Simulation summary

At the optB88-vdW level, Ga replacing Cu in SrCu$_3$O$_4$ (#223) (on 1 of 12 sublattice sites) (remark: doubtful: it includes the strain energy of another functional's geometry) shows an energy of substitution of -1.67 eV. At the PET-MAD-S 1.6 (machine-learned potential) level, Sr replacing K in K$_2$Sc$_2$As$_2$O (#139) (on 1 of 10 sublattice sites) shows an energy of substitution of -1.26 eV. At the SG4 level, Ge replacing Pt in L1₁-ordered PtCu (on 1 of 16 sublattice sites) (remark: doubtful: it includes the strain energy of another functional's geometry) shows an energy of substitution of 0.09 eV. According to r2SCAN+rVV10+SOC, Sc substituting for Ca (next to 4 As and 6 Pt) in CaPtAs (Pmc21) (1 in 8) (remark: doubtful: it includes the strain energy of another functional's geometry) has an energy of substitution of 0.10 eV. At the HSE06 level, Zn substituting for Ga (site 1 of 3) in Sr2Au3Ga4Sb (C222) (1 in 12) (remark: doubtful: it includes the strain energy of another functional's geometry) shows an energy of substitution of 0.27 eV. According to PBEsol, Sn replacing Pb in PbBiO$_2$F (#11) (on 1 of 6 sublattice sites) has an energy of substitution of -0.28 eV. At the PET-OMat-S (machine-learned potential) level, Ru replacing Rh in Rh$_2$Pd (#139) (on 1 of 18 sublattice sites) shows an energy of substitution of 0.04 eV. At the SevenNet-0 (machine-learned potential) level, In replacing Ge in GeS$_2$ (#122) (on 1 of 16 sublattice sites) shows an energy of substitution of 0.28 eV.